Simulation summary

Compound & Space group & System & Theory & Result \\
\hline
tetragonal Al2CrFe5 & I4/mmm & +2.4% uniaxial strain along [001], other dimensions held & PBEsol+DMFT & largest lasting moment of a d shell in the paramagnet 1.898 μB; largest instantaneous moment of a d shell 2.375 μB \\
CrInTe4 & P2/m & - & PBEsol+DMFT & largest lasting moment of a d shell in the paramagnet 3.047 μB; largest instantaneous moment of a d shell 3.323 μB \\
Mn5Fe2Pt3 & P4/mmm & - & PBEsol+DMFT & largest lasting moment of a d shell in the paramagnet 3.909 μB; largest instantaneous moment of a d shell 4.019 μB \\
tetragonal CoCu3 & P4/nmm & - & PBEsol+DMFT & largest lasting moment of a d shell in the paramagnet 0.776 μB; largest instantaneous moment of a d shell 1.583 μB; mass enhancement of the quasiparticles 2.096 \\
tetragonal O4TiV & I41md & - & PBEsol+DMFT & largest lasting moment of a d shell in the paramagnet 0.783 μB; largest instantaneous moment of a d shell 1.571 μB; mass enhancement of the quasiparticles 2.348 \\
trigonal S6Se4Sn3V2 & P3m1 & - & PBEsol+DMFT & largest lasting moment of a d shell in the paramagnet 1.079 μB; largest instantaneous moment of a d shell 1.996 μB; mass enhancement of the quasiparticles 2.008 \\
hexagonal PtScTi & P-62m & - & PBEsol+DMFT & largest lasting moment of a d shell in the paramagnet 0.210 μB; largest instantaneous moment of a d shell 1.651 μB; mass enhancement of the quasiparticles 1.142 \\
cubic Lu2O7V2 & Fd-3m & on the lattice of Lu2Zr2O7 & PBEsol+DMFT & largest lasting moment of a d shell in the paramagnet 1.018 μB; largest instantaneous moment of a d shell 1.537 μB \\
tetragonal Ag3Ti & I4/mmm & - & PBEsol+DMFT & largest lasting moment of a d shell in the paramagnet 0.788 μB; largest instantaneous moment of a d shell 1.847 μB; mass enhancement of the quasiparticles 1.657 \\
tetragonal Co6NiRu & P4/mmm & - & PBEsol+DMFT & largest lasting moment of a d shell in the paramagnet 0.913 μB; largest instantaneous moment of a d shell 1.656 μB; mass enhancement of the quasiparticles 2.237 \\
tetragonal CrHfN & P4/nmm & - & PBEsol+DMFT & largest lasting moment of a d shell in the paramagnet 0.338 μB; largest instantaneous moment of a d shell 2.013 μB; mass enhancement of the quasiparticles 1.382 \\
monoclinic Ba2Fe2N3Na & C2/c & - & PBEsol+DMFT & largest lasting moment of a d shell in the paramagnet 2.886 μB; largest instantaneous moment of a d shell 3.095 μB \\
trigonal C2In2NbZr3 & P3m1 & - & PBEsol+DMFT & largest lasting moment of a d shell in the paramagnet 0.098 μB; largest instantaneous moment of a d shell 1.707 μB; mass enhancement of the quasiparticles 1.045 \\
tetragonal CuNi4Pt4 & I4/mmm & +3% biaxial strain in the (110) plane & PBEsol+DMFT & largest lasting moment of a d shell in the paramagnet 0.398 μB; largest instantaneous moment of a d shell 1.051 μB; mass enhancement of the quasiparticles 1.842 \\
tetragonal CaMoO3 & I4/mcm & on the lattice of SrMoO3 & PBEsol+DMFT & largest lasting moment of a d shell in the paramagnet 0.729 μB; largest instantaneous moment of a d shell 1.829 μB; mass enhancement of the quasiparticles 1.763 \\
YMnNiP2 & I-4m2 & - & PBEsol+DMFT & largest lasting moment of a d shell in the paramagnet 0.910 μB; largest instantaneous moment of a d shell 2.048 μB; mass enhancement of the quasiparticles 1.827 \\